Simulation summary

SrSnHgO$_{2}$Br$_{2}$ in Cm, #8 by MACE-MPA-0 (machine-learned potential) => softest optical mode frequency at q = 0 (negative if unstable) 48.82 1/cm
LaScIn$_{2}$O$_{6}$ in R$\bar{3}$, #148 by optPBE-vdW => softest optical mode frequency at q = 0 (negative if unstable) 104.5 1/cm